Task: estimate the DFT (r2SCAN) result for polar orthorhombic (Pca21) HfO$_{2}$ with Be on 6.25% of the cation sites and compensating vacancies on 3.12% of the O sites (fully relaxed at zero stress, one Hf$_{30}$Be$_{2}$O$_{62}$ special quasirandom structure, uniform switching path that exchanges the polar and spacer layers) (remark: not checked against measurements).
Answer: energy of the reversed state relative to the start, with the dopants left in place 5.1 meV per formula unit and spontaneous polarization (half the charge switched along c) 39.5 μC/cm²

Q: What does rev-vdW-DF2 give for (CH$_{3}$)$_{3}$CNH$_{2}$/ε-TaN(10$\bar{1}$1) (N-terminated surface)?
A: The shortest bond from adsorbate N to surface Ta is 2.29 Å, the C-C bond length within the adsorbate is 1.53 Å and the C-N bond length within the adsorbate is 1.52 Å.

Q: What does DFT (r2SCAN) give for an O atom (bonded to 1 In, 1 Ga and 1 Zn; 2.38 Å from the defect) at an O vacancy (charge +2; the missing O was bonded to 1 In and 2 Zn; nearest metals In at 2.2 Å, Zn at 2.4 Å, Zn at 2.5 Å, Ga at 2.7 Å and Ga at 2.8 Å) in InGaZnO$_{4}$ in the amorphous phase (remark: such values missed their lab check; a learned potential made the glass)?
A: The quadrupole coupling C_Q of ¹⁷O is 5.75 MHz and the field-gradient asymmetry η is 0.39.

Q: What does r²SCAN+rVV10 give for 6.25% Si-substituted monoclinic ZrO$_{2}$, P21/c, with dopant layers occupying successive neighbouring cation planes perpendicular to c of the polar phase (fully relaxed Zr$_{30}$Si$_{2}$O$_{64}$ supercell) (remark: not checked against measurements; the monoclinic phase is strongly distorted)?
A: The calculated band gap (counting any defect levels) is 4.30 eV.

Task: estimate the HSE06 on r²SCAN geometries result for an O atom (bonded to 3 Ga; 3.58 Å from the defect) at an O vacancy holding one H (charge -1; as H on metal; the missing O was bonded to 2 In and 2 Zn; nearest metals In at 1.3 Å, In at 1.7 Å, In at 2.8 Å, Zn at 3.8 Å and Ga at 3.8 Å) in amorphous In-Ga-Zn-O (In:Ga:Zn = 3:1:2) (remark: such values missed their lab check; a learned potential made the glass; metals trap two of the electrons, and in HSE06 such forms are almost never as stable as charge +1).
Answer: quadrupole coupling C_Q of ¹⁷O 6.07 MHz

Task: estimate the harmonic transition-state theory on RPBE//rev-vdW-DF2 result for SiH$_{2}$I$_{2}$_ad → SiH$_{2}$I_ad + I_ad on TiSi$_{2}$(021) (C49 phase, Si termination, axes b > c > a) (remark: it probably has a faster way to split; the saddle is mainly another motion than the bond's breaking; further bonds break past the saddle; the reactant is unbound in this method, so this means little).
Answer: log10 of the forward rate constant in s⁻¹ (200 °C) 9.5, log10 of the forward rate constant in s⁻¹ (300 °C) 9.9 and log10 of the forward rate constant in s⁻¹ (400 °C) 10.2

Q: What does r²SCAN with HSE06 band edges give for a P-for-O substitution in fluorite CeO$_{2}$ (growth conditions chosen to minimise the dopant's formation energy, chemical potentials of -1.75 eV (P) and -3.28 eV (O) referenced to the elements) (remark: a lower state may be missing; not checked against measurements)?
A: The formation energy with Fermi level at valence band top (charge +1) is 2.66 eV.

Task: estimate the ωB97X-D3(BJ) result for gaseous ZrF2(NH2) (name: amidodifluorozirconium).
Answer: zero-point energy 0.769 eV, lowest harmonic wavenumber 72 cm-1 and highest harmonic wavenumber 3647 cm-1